Within RPBE//rev-vdW-DF2, the reaction Mo(CH2CHCH2)Cp(CO)2* → Mo(CH2CCH2)Cp(CO)2* + H* on Mo(321) precovered with 10.8 H per nm² (1.67 nm² surface supercell) (remark: the barrier may be too low, as DFT didn't follow the whole path; the clean surface was searched harder than the layer; the top lies below the separated reactants or products) is found to have an energy of the transition state less that on the clean surface, both relative to the gas of 2.71 eV.
Ir(CH$_2$CHCH$_2$)$_3$* → Ir(CH$_2$CHCH$_2$)$_2$(CH$_2$CCH$_2$)* + H* on Ir(211) precovered with 7.7 CO/nm² (1.82 nm² surface supercell) was studied in RPBE//rev-vdW-DF2, where its energy of the transition state less that on the clean surface, both relative to the gas equals 4.15 eV.
RhCl(PF3)2* + Al* → Rh(PF3)2* + AlCl* on Rh(211) predosed to 5.6 Al per nm² (1.78 nm² cell) was studied in optB88-vdW//rev-vdW-DF2 (remark: the same calculation in rev-vdW-DF2 missed its lab check on clean surfaces' barriers; the clean surface was searched harder than the layer; the clean surface's cell may differ in width; the clean surface's value is doubtful; the top lies below the separated reactants or products), where its energy of the transition state less that on the clean surface, both relative to the gas equals 0.32 eV.
the reaction Ru(hfac)2(CO)2* → Ru(hfac)2(CO)* + CO* on Ru(0001) precovered with 15.7 Zn per nm² (1.59 nm² cell, hfac: hexafluoroacetylacetonate) was studied in RPBE//rev-vdW-DF2 (remark: it binds differently on the clean surface), where its energy of the transition state less that on the clean surface, both relative to the gas equals 2.55 eV.